First-principles data

* BaMgCdBi2 [P3m1]: r²SCAN+rVV10 formation energy relative to the convex hull 0.0 meV atom⁻¹, cohesive energy (E_coh) 2.76 eV atom⁻¹, crystallographic density D_x 6.79 g cm⁻³, ΔH_f (incl. SOC) -0.652 eV atom⁻¹
* monoclinic Mo3Al2Ge4 [C2]: DFT-r2SCAN mean atomic volume 14.9 Å³/atom
* orthorhombic K2LiSnCl5 [Cmc21]: r²SCAN+rVV10 mean net atomic charge of K from Bader analysis 0.86 e, mean net atomic charge of Li from Bader analysis 0.91 e, mean net atomic charge of Sn from Bader analysis 1.27 e, mean net atomic charge of Cl from Bader analysis -0.78 e
* cubic Pd2CuGa [Fm-3m]: DFT-r2SCAN (remark: elastically unstable) crystallographic density D_x 10.5 g cm⁻³
* rhombohedral Zr2InN [R-3m]: DFT-r2SCAN avg. Im ε_inter for λ from 800 to 2500 nm 29
* monoclinic K2CrSnF6 [C2/m]: r²SCAN+U E_form -2.70 eV atom⁻¹
* cubic Cs2KAmCl6 [Fm-3m]: r²SCAN+rVV10 magnetization 0.20 T
* trigonal PdGeTeO6 [P-31c]: DFT-r2SCAN number of 5s electrons per tellurium atom in filled states 0.8, DOS-weighted average of E − E_VBM over occupied Te 5s states -10.45 eV, number of 5p electrons per tellurium atom in filled states 1.3, DOS-weighted average of E − E_VBM over occupied Te 5p states -6.18 eV, number of 2p electrons per oxygen atom in filled states 5.0, DOS-weighted average of E − E_VBM over occupied O 2p states -3.53 eV
* monoclinic C17H19ClN2O3 [C2]: DFT-HSE06 computed E_g 3.84 eV
* tetragonal Rb2HfBrCl5 [I4mm]: r²SCAN+rVV10 principal EFG component V_zz at the Rb site -0.74 ×10²¹ V/m², quadrupole asymmetry parameter for rubidium 0.11, absolute value of the nuclear quadrupole coupling constant of rubidium 2.37 MHz, max. NQR freq. (Rb) 1.19 MHz, principal EFG component V_zz at the Hf site 5.17 ×10²¹ V/m², quadrupole asymmetry parameter for hafnium 0.00
* orthorhombic KTl2CdBr5 [Cmc21]: r²SCAN+rVV10 mean net atomic charge of K from Bader analysis 0.83 e, mean net atomic charge of Tl from Bader analysis 0.69 e, mean net atomic charge of Cd from Bader analysis 1.10 e, mean net atomic charge of Br from Bader analysis -0.66 e
* orthorhombic IrBi2 [Pnnm]: r²SCAN+rVV10 avg. Im ε_inter for λ from 800 to 2500 nm 19
* orthorhombic LaY3V4O16 [C222]: DFT-r2SCAN mean atoms-in-molecules (AIM) basin volume for La 17.2 Å³, mean atoms-in-molecules (AIM) basin volume for Y 12.2 Å³, mean atoms-in-molecules (AIM) basin volume for V 7.5 Å³, mean atoms-in-molecules (AIM) basin volume for O 15.4 Å³
* triclinic C18H20O2 [P-1]: r²SCAN+rVV10 formation energy relative to the convex hull 132 meV atom⁻¹, cohesive energy (E_coh) 4.94 eV atom⁻¹, crystallographic density D_x 1.33 g cm⁻³
* Ag2Te2Se [P-1]: DFT-HSE06 computed E_g 0.00 eV
* TiZn2Si [P4/mmm]: DFT-r2SCAN mean atoms-in-molecules (AIM) basin volume for Ti 10.4 Å³, mean atoms-in-molecules (AIM) basin volume for Zn 13.8 Å³, mean atoms-in-molecules (AIM) basin volume for Si 18.1 Å³